Calculated properties

formula  case  functional  remark  S-Ti ICOHP (avg.), added S attached to 2 Ti [eV]  ICOBI_avg (S–Ti) for added S with 2 S–Ti bonds
initially bare anatase TiO2(101), after replacing 1.7 O per nm² by S  surface area of 1.16 nm² per cell  r²SCAN+rVV10  from a provisional projection  -4.29  1.03